hybrid DFT (HSE06) run on monoclinic HgMgSe₂Te₂Zn₂ (C2, no. 5) finished: bulk modulus = 48 GPa